DFT results

La2LuMnO6 (P21/c); PBE; enthalpy of formation: -2.98 eV/atom
PbTiMoO6 (P3); r2SCAN; enthalpy of formation: -2.37 eV/atom
MoNaO2 (R-3m); r2SCAN; enthalpy of formation: -1.82 eV/atom
Mn5K2Cl12 (C2/m); r²SCAN+U+rVV10; enthalpy of formation: -1.75 eV/atom
OsAsTe (P2_12_12); r2SCAN; enthalpy of formation: -0.21 eV/atom
TaLuSr2O6 (I4/m); r2SCAN; enthalpy of formation: -3.47 eV/atom
Y2Ca2Te5 (P-3m1); r²SCAN+rVV10; enthalpy of formation: -1.75 eV/atom
CrCu6O8Cl (Fm-3m); r2SCAN; enthalpy of formation: -1.02 eV/atom
CaNaAs (P-62m); HSE06; enthalpy of formation: -0.94 eV/atom
CuAgTlO4 (C2/c); r2SCAN; enthalpy of formation: -0.54 eV/atom
Zn3Rb2GeAs4 (C222); r²SCAN+rVV10; enthalpy of formation: -0.41 eV/atom
PbRa2TeO6 (R-3); r2SCAN; enthalpy of formation: -2.06 eV/atom
Ba2Cs3SbBr4 (R-3m); r2SCAN; enthalpy of formation: -1.93 eV/atom
Cu3TeS3Cl (R3m); r²SCAN+rVV10; enthalpy of formation: -0.32 eV/atom
AlB3O6 (P21/c); r²SCAN+rVV10; enthalpy of formation: -2.74 eV/atom
InRbH2 (Cmcm); r2SCAN; enthalpy of formation: -0.24 eV/atom
ZnCu2O3 (I-4m2); r2SCAN; enthalpy of formation: -1.00 eV/atom
Pt3Hf8B6 (Cmmm); r2SCAN; enthalpy of formation: -0.92 eV/atom
PtRhUSi2 (P4/nmm); r2SCAN; enthalpy of formation: -0.99 eV/atom
CrAlLi2S4 (P2/c); PBE; enthalpy of formation: -1.13 eV/atom
Cs2CuGaCl6 (Fm-3m); r²SCAN+rVV10; enthalpy of formation: -1.66 eV/atom
Mg5Tl (Cm); r2SCAN; enthalpy of formation: 0.00 eV/atom
Mo3Y2Si4 (P2_1/c); PBE; enthalpy of formation: -0.67 eV/atom
LiTi2Cl6 (P-1); r²SCAN+rVV10; enthalpy of formation: -1.98 eV/atom